First-principles data

Task: estimate the HSE06 on r²SCAN geometries result for an O atom (neighbours Ga at 1.83 Å (which has 4 O), Ga at 1.89 Å (4 O), Ga at 1.99 Å (5 O); 2.67 Å from the defect) at interstitial H (charge -1; as H on metal; nearest metals In at 1.8 Å, Ga at 1.9 Å, Ga at 2.6 Å, In at 2.7 Å and Ga at 3.2 Å) in non-crystalline In-Ga oxide of metal composition In:Ga = 1:2 (remark: such values missed their lab check; a learned potential made the glass; usually not the lowest form at this charge).
Answer: ¹⁷O quadrupolar coupling constant C_Q 6.38 MHz and electric-field-gradient (EFG) asymmetry η 0.34

Q: What does r2SCAN meta-GGA give for an O atom (bonded to 3 In and 1 Zn at 1.98 to 2.35 Å) in non-crystalline In-Zn oxide of metal composition In:Zn = 5:1 (no defects, quench #5) (remark: such values missed their lab check; a learned potential made the glass)?
A: The ¹⁷O quadrupolar coupling constant C_Q is -2.83 MHz and the electric-field-gradient (EFG) asymmetry η is 0.40.

Task: estimate the r2SCAN meta-GGA result for an O atom (bonded to 1 In and 2 Ga; 2.75 Å from the defect) at an O vacancy holding two H (charge 0; as two H on metals; the missing O was bonded to 3 Ga and 1 Zn; nearest metals Ga at 1.7 Å, Ga at 2.0 Å, Ga at 2.4 Å, Zn at 2.7 Å and Ga at 3.5 Å) in amorphous In-Ga-Zn oxide (In:Ga:Zn = 1:4:1) (remark: such values missed their lab check; a learned potential made the glass).
Answer: ¹⁷O quadrupolar coupling constant C_Q 3.76 MHz and electric-field-gradient (EFG) asymmetry η 0.78

Task: estimate the HSE06 on r²SCAN geometries result for an O atom (bonded to 3 In and 1 Ga; 3.58 Å from the defect) at interstitial H (charge -1; as a hydroxyl; nearest metals Ga at 2.3 Å, In at 2.4 Å, In at 2.5 Å, In at 2.7 Å and In at 2.8 Å) in amorphous In-Ga oxide (In:Ga = 2:1) (remark: such values missed their lab check; a learned potential made the glass; it may ionize in a larger cell; metals trap two of the electrons, and in HSE06 such forms are almost never as stable as charge +1).
Answer: ¹⁷O quadrupolar coupling constant C_Q 3.06 MHz

Q: What does LAK on r²SCAN geometries give for an O atom (bonded to 2 In and 2 Zn; 3.28 Å from the defect) at an O vacancy with one H 2.9 Å away (charge -1; as H on metal; the missing O was bonded to 1 In and 2 Ga; the metals nearest to the vacant site are Ga at 1.4 Å, Ga at 1.6 Å, In at 2.2 Å, Ga at 2.8 Å and Ga at 3.5 Å) in amorphous mixed oxide of indium, gallium and zinc in the atomic proportions 2:3:1 (remark: such values missed their lab check; a learned potential made the glass; metals trap two of the electrons, and in HSE06 such forms are almost never as stable as charge +1)?
A: The ¹⁷O quadrupolar coupling constant C_Q is 2.37 MHz.

Q: What does r2SCAN meta-GGA give for an O atom (bonded to 2 In and 2 Zn; 3.57 Å from the defect) at interstitial H (charge +1; as a hydroxyl; nearest metals Zn at 2.3 Å, Zn at 2.4 Å, Zn at 2.8 Å, Zn at 2.8 Å and Zn at 2.8 Å) in non-crystalline In-Zn oxide of metal composition In:Zn = 1:5 (remark: such values missed their lab check; a learned potential made the glass)?
A: The ¹⁷O quadrupolar coupling constant C_Q is 1.88 MHz and the electric-field-gradient (EFG) asymmetry η is 0.43.

Task: estimate the r2SCAN meta-GGA result for an O atom (bonded to 4 In at 2.11 to 2.33 Å) in amorphous In-Ga oxide (In:Ga = 1:1) (defect-free, quenched sample 8) (remark: such values missed their lab check; a learned potential made the glass).
Answer: ¹⁷O quadrupolar coupling constant C_Q -1.62 MHz and electric-field-gradient (EFG) asymmetry η 0.71

Task: estimate the HSE06 on r²SCAN geometries result for an O atom (of a hydroxyl; neighbours Ga at 2.10 Å (which has 5 O), In at 2.14 Å (5 O), In at 2.33 Å (6 O); H at 0.973 Å; 0.97 Å from the defect) at interstitial H (charge -1; as a hydroxyl; nearest metals Ga at 2.6 Å, In at 2.7 Å, In at 2.8 Å, In at 3.0 Å and In at 3.4 Å) in amorphous mixed oxide of indium, gallium and zinc in the atomic proportions 3:2:1 (remark: such values missed their lab check; a learned potential made the glass; it may ionize in a larger cell; metals trap two of the electrons, and in HSE06 such forms are almost never as stable as charge +1).
Answer: ¹⁷O quadrupolar coupling constant C_Q -6.47 MHz and electric-field-gradient (EFG) asymmetry η 0.49

Q: What does HSE06 on r²SCAN geometries give for an O atom (bonded to 3 In and 1 Zn at 2.15 to 2.33 Å) in amorphous mixed oxide of indium, gallium and zinc in the atomic proportions 5:1:6 (no defects, quench #5) (remark: such values missed their lab check; a learned potential made the glass)?
A: The ¹⁷O quadrupolar coupling constant C_Q is 3.78 MHz.

Task: estimate the r2SCAN meta-GGA result for an O atom (bonded to 3 Ga; 3.40 Å from the defect) at an O vacancy (charge 0; the missing O was bonded to 3 Ga; nearest metals Ga at 1.6 Å, Ga at 1.7 Å, Ga at 2.3 Å, Ga at 3.2 Å and Ga at 3.3 Å) in amorphous Ga-Zn oxide (Ga:Zn = 5:1) (remark: such values missed their lab check; a learned potential made the glass; includes a lasting rearrangement of the glass).
Answer: ¹⁷O quadrupolar coupling constant C_Q 5.63 MHz and electric-field-gradient (EFG) asymmetry η 0.55

Q: What does r2SCAN meta-GGA give for an O atom (bonded to 3 Ga at 1.81 to 2.13 Å) in non-crystalline Ga-Zn oxide of metal composition Ga:Zn = 2:1 (no defects, quench #7) (remark: such values missed their lab check; a learned potential made the glass; the sign means little, as η is near 1)?
A: The ¹⁷O quadrupolar coupling constant C_Q is -3.91 MHz and the electric-field-gradient (EFG) asymmetry η is 0.97.

Q: What does r2SCAN meta-GGA give for an O atom (bonded to 3 In at 2.07 to 2.09 Å) in non-crystalline In-Ga oxide of metal composition In:Ga = 1:5 (no defects, quench #3) (remark: such values missed their lab check; a learned potential made the glass)?
A: The ¹⁷O quadrupolar coupling constant C_Q is 4.34 MHz and the electric-field-gradient (EFG) asymmetry η is 0.20.